Calculated properties

crystal & space group & system & theory & remark & result \\
\hline
Mo$_{3}$OsBe$_{8}$ & No. 156 & 189Os Mössbauer spectrum & DFT-r2SCAN & - & quadrupole coupling eQV_zz at the Os site -2.62 mm/s; main component V$_{zz}$ of the EFG tensor at Os -3.68 ×10²¹ V/m²; Os quadrupolar asymmetry parameter η$_{Q}$ 0.00 \\
PbSe (110) (Fm-3m)/Dy$_{2}$O$_{3}$ (110) (Ia-3) heterojunction & - & - & r2SCAN+rVV10 with HSE06 band edges & 4f levels left out; this method missed its lab check & band offset CBM(PbSe) − CBM(Dy$_{2}$O$_{3}$) -2.97 eV \\
CaNiN & No. 123 & - & DFT-r2SCAN & - & Ni 3d PDOS per atom integrated over occupied states 8.6; normalized first moment of the occupied Ni 3d projected density of states about the VBM -2.23 eV; N 2p PDOS per atom integrated over occupied states 4.6; normalized first moment of the occupied N 2p projected density of states about the VBM -4.06 eV \\
CuTaS$_{3}$ & No. 62 & - & r2SCAN with spin–orbit coupling & The undoped crystal's own electrons and holes change the coefficient by 10 μV/K or more up to 10¹⁹ per cm³ at 600 K and up to 10²⁰ at 900 K, and the second set's often at heavier doping and lower temperature too. Those values, of which some even have their sign reversed, hang on the gap, and on giving electrons and holes the same relaxation time. r2SCAN usually makes a gap too narrow & Seebeck coefficient α at 900 K without doping -28 μV/K \\
ordered BiSbTe$_{1.5}$Se$_{1.5}$ & No. 160 & - & HSE06 with spin–orbit coupling & - & Seebeck coefficient S$_{a}$ of the undoped material at 300 K 24 μV/K; Seebeck coefficient S$_{a}$ of the undoped material at 600 K 18 μV/K; Seebeck coefficient S$_{a}$ of the undoped material at 900 K 1 μV/K; Seebeck coefficient along c at zero doping and T = 300 K 94 μV/K; Seebeck coefficient along c at zero doping and T = 600 K 169 μV/K; Seebeck coefficient along c at zero doping and T = 900 K 211 μV/K \\
orthorhombic perovskite SrHfO$_{3}$ & No. 62 & Nb$_\text{Hf}$ defect, under the most favorable growth conditions for the defect & r2SCAN with HSE06 band edges & further charges may be stable & E$_{f}$(q = +1, E$_{F}$ = E$_{VBM}$) -3.97 eV; E$_{f}$(q = 0, E$_{F}$ = E$_{VBM}$) 0.52 eV; E$_{f}$(q = -1, E$_{F}$ = E$_{VBM}$) 5.40 eV; E$_{f}$(q = -2, E$_{F}$ = E$_{VBM}$) 10.78 eV; E$_{f}$(q = -3, E$_{F}$ = E$_{VBM}$) 17.48 eV \\
Cu (111)–K-terminated cubic perovskite-structured KMgF$_{3}$ (001) interface & - & - & r2SCAN+rVV10 & - & vertical distance across the interface 3.01 angstrom \\
alpha-Na$_{3}$PO$_{4}$ & No. 114 & calculated at 300 K & DFT-r2SCAN & - & four-phonon percentage of the total scattering rate of heat-carrying phonons 35 \\
LiAuF4 & C2/c & - & DFT-r2SCAN & - & main component V$_{zz}$ of the EFG tensor at Li 0.041 ×10²¹ V/m²; main component V$_{zz}$ of the EFG tensor at Au -22.3 ×10²¹ V/m²; Au quadrupolar asymmetry parameter η$_{Q}$ 0.22 \\
Co$_{4}$Ni$_{15}$Al & No. 123 & - & DFT-r2SCAN & - & main component V$_{zz}$ of the EFG tensor at Al -0.11 ×10²¹ V/m²; Al quadrupolar asymmetry parameter η$_{Q}$ 0.00; magnitude of the Al quadrupole coupling constant 0.397 MHz; highest zero-field quadrupole resonance frequency of the Al nuclei 0.119 MHz \\
ErPtGe & No. 62 & - & DFT-r2SCAN & - & main component V$_{zz}$ of the EFG tensor at Pt 15.1 ×10²¹ V/m²; Pt quadrupolar asymmetry parameter η$_{Q}$ 0.20 \\
Sc4Pt2CuAu & R-3m & 197Au Mössbauer spectrum & DFT-r2SCAN & - & Mössbauer quadrupole splitting of gold -0.16 mm/s; main component V$_{zz}$ of the EFG tensor at Au -1.55 ×10²¹ V/m²; Au quadrupolar asymmetry parameter η$_{Q}$ 0.00 \\
Ca$_{2}$Au$_{3}$Zn$_{6}$ & No. 189 & - & DFT-r2SCAN & - & magnitude of the Au quadrupole coupling constant 270 MHz; highest zero-field quadrupole resonance frequency of the Au nuclei 146 MHz \\
Au$_{2}$O(TeO$_{3}$)$_{2}$ & No. 32 & 197Au Mössbauer spectrum & r2SCAN+rVV10 & - & Mössbauer quadrupole splitting of gold -0.62 mm/s; main component V$_{zz}$ of the EFG tensor at Au -5.57 ×10²¹ V/m²; Au quadrupolar asymmetry parameter η$_{Q}$ 0.54 \\
Fe$_{5}$Co & No. 164 & - & r2SCAN with spin–orbit coupling & - & magnetic anisotropy constant K -0.15 MJ/m³; magnetocrystalline anisotropy energy -0.011 meV per magnetic atom \\
Zr$_{2}$Fe$_{2}$Ge$_{2}$C & No. 12 & - & r2SCAN with spin–orbit coupling & - & m$_{orb}$(Fe) for M ∥ [1 0 0.27] 0.063 μB \\
CaAg$_{2}$V$_{4}$O$_{12}$ & No. 125 & - & r2SCAN with spin–orbit coupling & The holes are so heavy that they may hop rather than move in bands, which the calculation assumes & undoped conductivity σ along lattice vector a divided by scattering time τ at 900 K 2.3e-05 ×10¹⁸ per Ω m s \\
ordered CuIn$_{0.5}$Al$_{0.5}$SeS & No. 5 & - & DFT-r2SCAN & - & root-mean-square displacement of aluminum atoms along a at 298 K 0.096 angstrom; square root of the b-axis mean-square displacement of Al at 298 K 0.094 angstrom; rms displacement of Al along c at 298 K 0.098 angstrom; root-mean-square displacement of selenium atoms along a at 298 K 0.097 angstrom; square root of the b-axis mean-square displacement of Se at 298 K 0.098 angstrom; rms displacement of Se along c at 298 K 0.100 angstrom \\
Fm-3m MgO(100) on Fm-3m HfN(100) & - & - & r2SCAN+rVV10 & an idealized interface; this method failed its lab check & inverse interfacial capacitance density including ionic relaxation -0.8 m²/F; EOT increase with ions allowed to relax -0.3 angstrom \\
cubic Hf3N4 & I-43d & Ta on Hf's site, in equilibrium with the phases into which the crystal would decompose & r2SCAN with HSE06 band edges & further charges may be stable & E$_{form}$ (E$_{F}$ at midgap) 0.54 eV \\
Zr$_{3}$NiIr$_{2}$Al$_{3}$ & No. 189 & - & DFT-r2SCAN & - & main component V$_{zz}$ of the EFG tensor at Ir 43.7 ×10²¹ V/m²; Ir quadrupolar asymmetry parameter η$_{Q}$ 0.00; magnitude of the Ir quadrupole coupling constant 862 MHz; highest zero-field quadrupole resonance frequency of the Ir nuclei 431 MHz \\
HgCrTeO$_{6}$ & No. 15 & - & DFT-r2SCAN & - & main component V$_{zz}$ of the EFG tensor at Hg -47.2 ×10²¹ V/m²; Hg quadrupolar asymmetry parameter η$_{Q}$ 0.43; magnitude of the Hg quadrupole coupling constant 442 MHz; highest zero-field quadrupole resonance frequency of the Hg nuclei 228 MHz \\
Sc4AuC3 & P63/mmc & 197Au Mössbauer spectrum & DFT-r2SCAN & - & Mössbauer quadrupole splitting of gold 1.92 mm/s; main component V$_{zz}$ of the EFG tensor at Au 18.1 ×10²¹ V/m²; Au quadrupolar asymmetry parameter η$_{Q}$ 0.00 \\
MgIrPd2B & P4/mmm & - & DFT-r2SCAN & - & magnitude of the Ir quadrupole coupling constant 449 MHz; highest zero-field quadrupole resonance frequency of the Ir nuclei 224 MHz; main component V$_{zz}$ of the EFG tensor at Pd 2.88 ×10²¹ V/m²; Pd quadrupolar asymmetry parameter η$_{Q}$ 0.26; magnitude of the Pd quadrupole coupling constant 45.9 MHz; highest zero-field quadrupole resonance frequency of the Pd nuclei 13.6 MHz \\
KPbFeOF$_{6}$ & No. 11 & - & r2SCAN+U & - & theoretical electronic band gap 2.76 eV \\
Mn$_{2}$FeB$_{2}$ & No. 65 & - & r2SCAN with spin–orbit coupling & - & Mn orbital moment for magnetization along the a axis 0.012 μB; Fe orbital moment for magnetization along the a axis 0.052 μB; μ$_{orb}$ of Mn (spins ∥ c) 0.015 μB; μ$_{orb}$ of Fe (spins ∥ c) 0.048 μB \\
Mo$_{2}$Rh$_{2}$Pt & No. 15 & - & DFT-r2SCAN & - & main component V$_{zz}$ of the EFG tensor at Pt 5.10 ×10²¹ V/m²; Pt quadrupolar asymmetry parameter η$_{Q}$ 0.80 \\
AgCuCdSnSe$_{4}$ & No. 82 & - & HSE06 with spin–orbit coupling & - & undoped thermopower S at 300 K with relaxation time inversely proportional to the DOS -943 μV/K; undoped thermopower S at 600 K with relaxation time inversely proportional to the DOS -465 μV/K; undoped thermopower S at 900 K with relaxation time inversely proportional to the DOS -300 μV/K \\
Mg2TiO4 & P4122 & Al on Ti's site & r2SCAN with HSE06 band edges & - & relaxation energy E$_{rel}$ (electron capture, initial charge 0) 1.41 eV \\
BaLaAgS$_{3}$ & No. 63 & - & r2SCAN+rVV10 and r2SCAN & - & hole-polaron mass m$_{pol}$ 1.5 m_0 \\
Ba$_{3}$Ca$_{2}$Si$_{2}$N$_{6}$ & No. 15 & holes & r2SCAN with spin–orbit coupling & - & Seebeck coefficient at 300 K and a carrier concentration of 1e+21 cm⁻³ 67 μV/K \\
Sr2LaWN4 & Pmn21 & - & DFT-r2SCAN & - & magnetic moment per atom 0.00 μ_B/atom \\